First-principles data

We ran r²SCAN+rVV10 on B4 magnesium monosulfide and found that its min. optical phonon freq. (Γ point) is 91 cm^-1, its highest optical phonon frequency for q → 0 including the nonanalytic term is 440 cm^-1 and its mean wavenumber of the polar vibrational modes is 337 cm^-1.

When NaSnCl3 (sodium trichlorostannate) in Pnma is calculated with r²SCAN+rVV10, the min. optical phonon freq. (Γ point) is 37 cm^-1, the highest optical phonon frequency for q → 0 including the nonanalytic term is 283 cm^-1 and the mean wavenumber of the polar vibrational modes is 68 cm^-1.

When chalcopyrite CaGeN2 is calculated with r²SCAN+rVV10, the min. optical phonon freq. (Γ point) is 150 cm^-1, the highest optical phonon frequency for q → 0 including the nonanalytic term is 828 cm^-1 and the mean wavenumber of the polar vibrational modes is 216 cm^-1.

When RbSn2Cl5 in I4/mcm is calculated with r²SCAN+rVV10, the min. optical phonon freq. (Γ point) is -10 cm^-1 and the highest optical phonon frequency for q → 0 including the nonanalytic term is 264 cm^-1.